Calculated properties

Formula; Symmetry; Method; Enthalpy of formation [eV/atom]
Al₃GaTlAs₅; Imm2; DFT-PBEsol; -0.27
ThLi₂GeS₄; P2/m; PET-MAD-S 1.6 (machine-learned potential); -1.48